Within HSE06 with spin–orbit coupling, holes in As2Te3O11 in P-1, triclinic is found to have a Seebeck coefficient (1e+18 cm⁻³ doping, 300 K) of 633 μV K⁻¹, a Seebeck coefficient (1e+19 cm⁻³ doping, 300 K) of 435 μV K⁻¹, a Seebeck coefficient (1e+20 cm⁻³ doping, 300 K) of 243 μV K⁻¹ and a Seebeck coefficient (1e+21 cm⁻³ doping, 300 K) of 92 μV K⁻¹.
Negative charge carriers (e⁻) in AgHg2InS4 in I-42m, tetragonal was studied in r²SCAN with spin–orbit coupling (remark: The undoped crystal's own electrons and holes change the coefficient by 10 μV/K or more up to 10¹⁸ per cm³ at 600 K and up to 10¹⁹ at 900 K, and the second set's often at heavier doping and lower temperature too. Those values hang on the gap, and on giving electrons and holes the same relaxation time. r2SCAN usually makes a gap too narrow. HSE06 gives these bands a gap of 0.90 eV), where its Seebeck coefficient (1e+18 cm⁻³ doping, 300 K) equals -152 μV K⁻¹ and its Seebeck coefficient (1e+19 cm⁻³ doping, 300 K) equals -54 μV K⁻¹.
Within r²SCAN+U+rVV10, Rb3CrCl6 in R-3c, rhombohedral is found to have a one-dimensional r.m.s. amplitude of vibration of rubidium atoms at 0 K of 0.055 Å, a one-dimensional r.m.s. amplitude of vibration of chromium atoms at 0 K of 0.046 Å and a one-dimensional r.m.s. amplitude of vibration of chlorine atoms at 0 K of 0.062 Å.
Within r²SCAN, LiNi2P2 in I4/mmm is found to have an average phonon frequency of the Li atoms of 227 1/cm, an average phonon frequency of the Ni atoms of 188 1/cm and an average phonon frequency of the P atoms of 320 1/cm.
Within r²SCAN, Sr4SnO6 in R-3c, rhombohedral is found to have a dNN(Sn–O) of 2.10 Å and a dNN(Sr–O) of 2.48 Å.
Within HSE06, GaNb(PO4)2(SO4) in Cc is found to have an optical dielectric constant of 2.90, a refractive index of 1.70, a birefringence δ of 0.044, a normal-incidence reflectance below the band gap of 0.068 and an electronic polarizability volume of 21.3 Å³ per formula unit.
Holes in SrGa2Se2S2 in Cccm, orthorhombic was studied in HSE06 with spin–orbit coupling, where its Seebeck coefficient (1e+18 cm⁻³ doping, 600 K) equals 644 μV K⁻¹, its Seebeck coefficient (1e+19 cm⁻³ doping, 600 K) equals 446 μV K⁻¹, its Seebeck coefficient (1e+20 cm⁻³ doping, 600 K) equals 252 μV K⁻¹ and its Seebeck coefficient (1e+21 cm⁻³ doping, 600 K) equals 89 μV K⁻¹.
Within r²SCAN+rVV10, Ba2SnTe2S2 in P21/m, monoclinic is found to have an E_hull of 0.0 meV atom⁻¹, an E_coh of 4.26 eV/atom, a D_calc of 5.09 g/cm³ and a SOC-corrected formation energy of -1.530 eV/atom.
Holes in wurtzite-stannite Ag2ZnSiS4 was studied in r²SCAN with spin–orbit coupling, where its peak thermoelectric power factor per relaxation time at room temperature for a thermopower magnitude of 100 μV/K or more equals 9.1 ×10¹⁰ W/(m K² s).
orthorhombic copper germanium selenide (at a temperature of 300 K) was studied in r²SCAN, where its frequency at which the normalised accumulated lattice thermal conductivity reaches 50% equals 32 1/cm and its frequency at which the normalised accumulated lattice thermal conductivity reaches 90% equals 79 1/cm.
Within HSE06 with spin–orbit coupling, ZrSnTe in P4/nmm is found to have an a-axis electrical conductivity per relaxation time σ/τ of the undoped material at room temperature of 110 ×10¹⁸ per Ω m s, an a-axis electrical conductivity per relaxation time σ/τ of the undoped material at 600 K of 160 ×10¹⁸ per Ω m s, an a-axis electrical conductivity per relaxation time σ/τ of the undoped material at 900 K of 210 ×10¹⁸ per Ω m s, a ratio of c-axis electrical conductivity to relaxation time at room temperature without doping of 12 ×10¹⁸ per Ω m s, a ratio of c-axis electrical conductivity to relaxation time at 600 K without doping of 15 ×10¹⁸ per Ω m s and a ratio of c-axis electrical conductivity to relaxation time at 900 K without doping of 17 ×10¹⁸ per Ω m s.
Within r²SCAN, GeTa2O6 in Cc, monoclinic is found to have a one-dimensional r.m.s. amplitude of vibration of germanium atoms at 298 K of 0.085 Å, a one-dimensional r.m.s. amplitude of vibration of tantalum atoms at 298 K of 0.059 Å and a one-dimensional r.m.s. amplitude of vibration of oxygen atoms at 298 K of 0.081 Å.